DFT results

Crystal; Space group; Case; Method; Result
Sc4CoGa3; P4/mmm, No. 123; -; r2SCAN; "electrons per atom (filled shells, Ga 4p) 2.4; band centre from the Fermi level (filled shells, Ga 4p) -2.55 eV"
TlAg2AsSe4; I222, No. 23; -; r2SCAN+rVV10; states at the Fermi level 0.023 per eV per atom
CsRb2NpF8; I-4m2, No. 119; -; r2SCAN+U; volume 20 Å³/atom
Na2LiScBr6; R3, No. 146; -; r2SCAN+rVV10; distance to the next valence band 0.00 eV
PbGdCuS3; Cmcm, No. 63; -; HSE06; "calculated least direct gap 2.55 eV; calculated band gap with spin-orbit coupling 2.11 eV"
MoNi15Al4; P4/mmm, No. 123; -; r2SCAN; "electrons per atom (filled shells, Mo 4d) 5.4; band centre from the Fermi level (filled shells, Mo 4d) -3.91 eV; electrons per atom (filled shells, Ni 3d) 8.8; band centre from the Fermi level (filled shells, Ni 3d) -2.15 eV; electrons per atom (filled shells, Al 3p) 2.4; band centre from the Fermi level (filled shells, Al 3p) -4.36 eV"
BaCrN3; P2_1/m, No. 11; -; r2SCAN; "mean Bader charge (Ba) 1.49 e; mean Bader charge (Cr) 1.57 e; mean Bader charge (N) -1.02 e"
Ta4Nb3Ru; P4/mmm, No. 123; -; r2SCAN; "mean Bader basin volume (Ta) 17.3 Å³; mean Bader basin volume (Nb) 16.7 Å³; mean Bader basin volume (Ru) 19.4 Å³"
YScIn2; P4/mmm, No. 123; -; r2SCAN; "permittivity at 633 nm (ε1) 5.0; permittivity at 633 nm (ε2) 18"
C11H11NO2; P2_1/m, No. 11; -; r2SCAN+rVV10; "nearest neighbours (C–H) 1.08 Å; nearest neighbours (C–O) 1.21 Å; nearest neighbours (C–N) 1.29 Å; nearest neighbours (C–C) 1.38 Å"
Mg3Pd3In2; Immm, No. 71; -; r2SCAN; resistivity times mean free path along worst axis 21.9 ×10⁻¹⁶ Ω m²
PuTaO6; C2/m, No. 12; -; r2SCAN shifted to the HSE06 gap; "calculated onset above band gap 0.21 eV; onset of direct absorption at 10 per μm 2.62 eV; direct absorption at 589 nm 0.00 per μm; efficiency of an ideal solar cell 0.5 μm thick by direct absorption 12.7 %"
CsLiPb2Br6; R3; -; r2SCAN+rVV10; volume 35 Å³/atom
Sc6ZnGa3; P2_1/m, No. 11; -; r2SCAN; "mean Bader charge (Sc) 1.27 e; mean Bader charge (Zn) -2.00 e; mean Bader charge (Ga) -1.86 e"
Ba5Pu2O12; P-1, No. 2; -; r2SCAN+U; "nearest neighbours (Pu–O) 1.97 Å; nearest neighbours (Ba–O) 2.52 Å"
Cu3AsS; P2_1/m, No. 11; -; r2SCAN; "colour CIELAB (L*) 73; colour CIELAB (a*) 14; colour CIELAB (b*) 49; colour CIELAB (C*) 51"
ZnRh2Te4; Fd-3m; -; r2SCAN+rVV10; mean electron mass 0.54 m_e
Y5ZnTe4; I4/m; -; r2SCAN+rVV10; "wavelength (dip in reflectance) 450 nm; reflectance (dip in reflectance) 25 %"
Y3PtZn3; Imm2; -; r2SCAN; "resistivity times mean free path along worst axis 45.5 ×10⁻¹⁶ Ω m²; spin polarisation of current 0.0 %"
Ni2AuGa; P4/mmm, No. 123; -; r2SCAN; "plasma frequency 2.49 eV; rms Fermi velocity 3.23 ×10⁵ m/s; resistivity times mean free path 29.4 ×10⁻¹⁶ Ω m²; lowest plasma frequency 2.29 eV; highest plasma frequency 2.83 eV; resistivity times mean free path along best axis 24.7 ×10⁻¹⁶ Ω m²"
SnBiAs2; R-3m; -; r2SCAN+rVV10; "band centre from the Fermi level (filled shells, Bi 6p) -3.65 eV; electrons per atom (filled shells, As 4s) 1.7; band centre from the Fermi level (filled shells, As 4s) -10.70 eV; electrons per atom (filled shells, As 4p) 3.6; band centre from the Fermi level (filled shells, As 4p) -3.03 eV"
RbHgSnTe3; Cmcm, No. 63; -; r2SCAN+rVV10; "colour CIELAB (L*) 67; colour CIELAB (a*) -2; colour CIELAB (b*) 2; colour CIELAB (C*) 2"
Sr6Mn3RuO14; Amm2, No. 38; Mössbauer hyperfine parameters of 99Ru; r2SCAN; "isomer shift against Ru metal (Ru) 0.02 mm/s; quadrupole coupling (Ru) -0.16 mm/s; field gradient Vzz (Ru) -2.09 ×10²¹ V/m²; field gradient's asymmetry (Ru) 0.04"
La11Ag9Au4; Cmmm, No. 65; -; r2SCAN; states at Fermi level with spin-orbit coupling 0.77 per eV per atom
Sr8N4S; F-43m; -; r2SCAN+rVV10; electrons outside the atoms per formula unit 0.76
Sr2Pd3AuGe4; P-4m2, No. 115; -; r2SCAN; "electrons per atom (filled shells, Pd 4d) 9.3; band centre from the Fermi level (filled shells, Pd 4d) -3.47 eV; electrons per atom (filled shells, Au 5d) 9.6; band centre from the Fermi level (filled shells, Au 5d) -5.22 eV; electrons per atom (filled shells, Ge 4s) 1.6; band centre from the Fermi level (filled shells, Ge 4s) -8.63 eV"
Mg3Pd2Au2; C2/m, No. 12; -; r2SCAN; "mean Bader charge (Mg) 1.59 e; mean Bader charge (Pd) -1.03 e; mean Bader charge (Au) -1.36 e"
ZrVFe4; F-43m, No. 216; -; r2SCAN; "absorption of a small sphere in water (400 to 700 nm) 14 μm²/μm³; absorption of a small sphere in water (700 to 1350 nm) 3.6 μm²/μm³"
CuC6H8O4·2H2O; P-1, No. 2; -; r2SCAN+rVV10 shifted to the HSE06 gap; "refractive index at long wavelengths 1.61; electronic permittivity 2.60; refractive index at 589 nm 1.63; birefringence at long wavelengths 0.124; birefringence at 589 nm 0.133; Abbe number 56"
LaAu3Bi; Cmcm, No. 63; -; r2SCAN; "states at the Fermi level per eV per atom of its element (La 5d) 0.70; states at the Fermi level per eV per atom of its element (La 4f) 0.11; states at the Fermi level per eV per atom of its element (Au 5d) 0.074; states at the Fermi level per eV per atom of its element (Bi 6s) 0.025; states at the Fermi level per eV per atom of its element (Bi 6p) 0.73"
Y2HfInN; P4/mmm, No. 123; -; r2SCAN; "interband ε2 (3 eV) 12; interband ε2 (5 eV) 7.4"
LaMnGa6; P4/mmm, No. 123; -; r2SCAN; "interband ε2 (3 eV) 19; interband ε2 (5 eV) 8.4"